{"compound": "ZnAlPS", "space_group": "R3m", "system": "(10-11) surface, ending in S over Al and, on the other side, ending in Zn over P", "method": "r2SCAN", "average surface energy [J/m²]": 1.10, "average isotropic surface stress (positive = tensile) [N/m]": 0.0}
{"compound": "covellite copper monosulfide(0001)", "space_group": "P6_3/mmc, No. 194", "system": "Cu termination above S and, on the other side, CuS termination above Cu", "method": "r2SCAN", "average surface energy [J/m²]": 0.46, "average isotropic surface stress (positive = tensile) [N/m]": -0.3}
{"compound": "Ga3AlP4(110)", "space_group": "I-42m, No. 121", "system": "Ga2P2 termination above GaAlP2 and, on the other side, GaAlP2 termination above Ga2P2", "method": "r2SCAN", "average surface energy [J/m²]": 0.95, "E_CBM − ESS (lowest unoccupied surface state) [eV]": 0.48, "average isotropic surface stress (positive = tensile) [N/m]": 0.6}
{"compound": "MgAu2Ga", "space_group": "P63/mmc", "system": "(10-12) surface, ending in MgAu over 2 Ga and, on the other side, ending in 2 Au over MgAu", "method": "r2SCAN", "average surface energy [J/m²]": 0.97, "average isotropic surface stress (positive = tensile) [N/m]": 1.0}
{"compound": "Sr2Sb2O7", "space_group": "Imma", "system": "(110) surface, ending in half a plane of O over O and 2 O", "method": "r2SCAN", "average surface energy [J/m²]": 1.16, "filled surface-state position with respect to the VB maximum [eV]": 0.87, "average isotropic surface stress (positive = tensile) [N/m]": 0.9}
{"compound": "Nb2AuSn", "space_group": "I4/mmm", "system": "(001) surface, ending in AuSn over 2 Nb and, on the other side, ending in 2 Nb over AuSn", "method": "r2SCAN", "average surface energy [J/m²]": 2.08, "average isotropic surface stress (positive = tensile) [N/m]": 3.0}
{"compound": "MgNi6Si6", "space_group": "P6/mmm", "system": "(0001) surface, ending in MgSi2 over 3 Ni and, on the other side, ending in 3 Ni over Si", "method": "r2SCAN", "average surface energy [J/m²]": 1.76, "average isotropic surface stress (positive = tensile) [N/m]": 1.3}
{"compound": "Nb3AlC2(10-11)", "space_group": "P6_3/mmc, No. 194", "system": "Al (out of AlC) termination above Nb, Nb, C (out of AlC), Nb, C, AlC and Nb and, on the other side, Nb termination above C, Al (out of AlC), Nb, Nb, Nb, C (out of AlC) and C", "method": "r2SCAN", "average surface energy [J/m²]": 2.36, "average isotropic surface stress (positive = tensile) [N/m]": 2.2}